First-principles data

gas-phase ligand exchange TaH3Cp2 + Al(CH3)3 → TaH3(CH3)Cp + Al(CH3)2Cp by ωB97X-D3(BJ) -> entropy change from separated reactants to the transition state on the singlet potential energy surface at 298 K and 1 bar -203.0 J/(mol K), vibrational zero-point component of Δ‡H on the singlet PES referenced to the separated reactants 10.7 kJ/mol
gas-phase silylation Hf(N(CH3)2)3Cp + SiH4 → Hf(N(CH3)2)2(SiH3)Cp + HN(CH3)2 by ωB97X-D3(BJ) -> entropy change from separated reactants to the transition state on the singlet potential energy surface at 298 K and 1 bar -158.8 J/(mol K), vibrational zero-point component of Δ‡H on the singlet PES referenced to the separated reactants 11.4 kJ/mol
vapor-phase ligand metathesis of SiHF3 with SiH4 giving SiH2F2 and SiH3F by ωB97X-D3(BJ) -> entropy change from separated reactants to the transition state on the singlet potential energy surface at 298 K and 1 bar -130.3 J/(mol K), vibrational zero-point component of Δ‡H on the singlet PES referenced to the separated reactants 7.9 kJ/mol
gas-phase protolysis Pt(MeCp)(CH3)3 + PH3 → Pt(MeCp)(CH3)2(PH2) + CH4 by ωB97X-D3(BJ) -> entropy change from separated reactants to the transition state on the singlet potential energy surface at 298 K and 1 bar -157.3 J/(mol K), vibrational zero-point component of Δ‡H on the singlet PES referenced to the separated reactants 0.5 kJ/mol